Computed values

TS2 structure for aqueous-phase Ge–Si scission of GeH$_{2}$(OH)-SiH$_{3}$ (a molecular model of SiGe) by the NH$_{2}$O⁻ anion, 3 further explicit waters, etchant at 1 mol/L, associative path; at this point: Ge-Si breaks; ωB97M-V/SMD//B3LYP-D4; Ge(central)–Si(leaving) Wiberg index: 0.15; partial charge on the central Ge from IAO population analysis: 1.11 e; IAO charge on the leaving Si: -0.28 e